Calculated properties

| Crystal | Symmetry | Case | Functional | Remark | Defect formation energy [eV] |
|---|---|---|---|---|---|
| WS2 | P6_3/mmc | neutral S vacancy (V_S), 24-atom simulation cell, S-rich chemical potentials | PBE | doubtful: it includes the strain energy of another functional's geometry | 2.94 |
| Li2PdH4 | I4/mmm | neutral H self-interstitial (H_i), relative to the pure elements, supercell of 28 atoms | revTPSS | doubtful: it includes the strain energy of another functional's geometry | 1.36 |
| Sb6SeTe8 | P1 | neutral Sb vacancy (V_Sb) (site 1 of 6), relative to the pure elements, supercell of 30 atoms | PBE+D3(BJ) | doubtful: it includes the strain energy of another functional's geometry | 2.14 |
| HfZrSi2O8 | I-4m2 | neutral Si vacancy (V_Si) (site 2 of 2), relative to the pure elements, supercell of 36 atoms | SevenNet-l3i5+D3(BJ) (machine-learned potential) | - | 14.69 |
| BiSb5Se3Te6 | P1 | neutral Bi on the Te site (Bi_Te) (site 3 of 6), relative to the pure elements, supercell of 30 atoms | PBE+D4 | doubtful: it includes the strain energy of another functional's geometry | 0.41 |
| hexagonal La2O3 | - | neutral La self-interstitial (La_i), 30-atom simulation cell, O-rich chemical potentials | RPBE | doubtful: it includes the strain energy of another functional's geometry | 14.37 |
| WMoS3Se | P3m1 | neutral Mo vacancy (V_Mo), relative to the pure elements, supercell of 24 atoms | PBE | doubtful: it includes the strain energy of another functional's geometry | 5.48 |
| Ba2TiMnO6 | Fm-3m | neutral O vacancy, 30-atom cell, from the pure elements | PBEsol | not the ground state | 3.49 |